Calculated properties

Within r2SCAN, ZnCuSn2O6 [R3, rhombohedral] is found to have a formation energy of -1.5 eV atom⁻¹.
Within r2SCAN, Sr2MnNbO6 [I4/m, tetragonal] is found to have a net spin moment of 0.4 μB/atom.
HfZrAl [P63/mmc] was studied in LDA, where its mean atomic volume equals 19 A^3/atom.
In4NPBi2 [P3m1, trigonal] (at 8 GPa) was studied in PBEsol, where its ΔV/V equals -14.21 %.
V2PtAuNi8 [P-4m2, tetragonal] was studied in vdW-DF-cx, where its calculated energy band gap equals 0.0 eV.
Within SCAN, Ir5CuAl4 [P4/mmm, tetragonal] is found to have a density of states N(E) averaged over approximately EF ± 0.2 eV of 0.257 states/eV per atom.
Within OFR2, KLuO2 [P63/mmc] is found to have a mean atomic volume of 15 A^3/atom.
CoNiCu [P3m1, trigonal] (at 12 GPa) was studied in PET-OMat-S (machine-learned potential), where its mean atomic volume equals 10 A^3/atom.
Within PBEsol, VPtAl [P63/mmc, hexagonal] (alternating spin-up and spin-down (0001) planes) is found to have a unit-cell parameter a of 4.365 Å, a unit-cell parameter c of 5.182 Å, a theoretical density of 10.61 g/cm3 and an average nearest-neighbour interatomic distance of 2.544 Å.
Within HISS, Sr6IrO [P-31m] (+0.8% uniaxial strain along [0001]) is found to have a mean atomic volume of 41 A^3/atom.
Within PBEsol, Zr6Sn3N2 [C2/m, monoclinic] is found to have a formation energy of -1.0 eV atom⁻¹.
Within r2SCAN, Cs2BaCdAs2 [C2, monoclinic] is found to have a formation energy of -0.7 eV atom⁻¹.
MnFePtNi5 [Amm2, orthorhombic] (using the MnFeCoNi5 cell parameters) was studied in r2SCAN, where its longitudinal wave velocity of the polycrystalline aggregate equals 6.214 km s⁻¹, its polycrystalline transverse sound velocity equals 3.306 km s⁻¹ and its ΘD (elastic) equals 493.8 K.
Na2CuAsO4 [P1, triclinic] was studied in MACE-MPA-0 (machine-learned potential) (remark: doubtful), where its frequency of the lowest Γ-point optical mode (negative values denote imaginary frequencies) equals 51.34 cm-1.
Within r2SCAN, Ru12Al2Ge [I4/m, tetragonal] (remark: doubtful: the average over energy may be far from the value at the Fermi level itself, and can even change the other way) is found to have a density of states N(E) averaged over approximately EF ± 0.4 eV of 1.107 states/eV per atom.
Within OFR2, LaMgAl4 [F-43m, cubic] is found to have a density of states N(E) averaged over approximately EF ± 0.2 eV of 0.926 states/eV per atom.
Within optB88-vdW, ordered Hf0.25Zr0.75P [P-6m2, hexagonal] is found to have a calculated energy band gap of 0.0 eV.
Within LDA, CN6O [Pnma, orthorhombic] (+2.25% equibiaxial strain in (001)) (remark: doubtful) is found to have a harmonic mean of the directional hole effective masses of 3.229 m0.
W2TiMoS8 [P3m1, trigonal] (-1.6% equibiaxial strain in (0001)) was studied in rev-vdW-DF2, where its strain energy Es equals 7.909 meV atom⁻¹ and its mean in-plane normal stress in the tension-positive convention equals -4.468 GPa.
NaCaIrH6 [P4/nmm, tetragonal] was studied in HSE06, where its mean atomic volume equals 11 A^3/atom.
Within PBEsol, LaCuAg3Si2 [Amm2, orthorhombic] is found to have a density of states N(E) averaged over approximately EF ± 0.2 eV of 0.327 states/eV per atom.
LaAu2GaO4 [C2/m, monoclinic] was studied in HSE06, where its formation energy equals -1.6 eV atom⁻¹.
Within MACE-MPA-0+D3(BJ) (machine-learned potential), ordered Hg0.2Zn0.8Se0.8Te0.2 [R3m, rhombohedral] is found to have a Hill shear modulus of 15.92 GPa, a Young's modulus (Voigt–Reuss–Hill average) of 43.50 GPa, a C11 of 79.20 GPa, a C12 of 37.80 GPa, a C13 of 38.59 GPa and a C33 of 104.6 GPa.
MgPb4SSe4 [I4/m, tetragonal] (-1% equibiaxial strain in (001)) was studied in GLLB-SC (remark: doubtful: the k-points may have missed a band edge, or a crossing of bands), where its calculated minimum direct band gap equals 1.768 eV.